{"compound": "scheelite-type lutetium orthovanadate", "space_group": "I41/a", "method": "DFT-LDA", "computed band gap [eV]": 2.49, "experiment": "LuVO4 (I41/amd): band gap 3.8 eV (single crystal)"}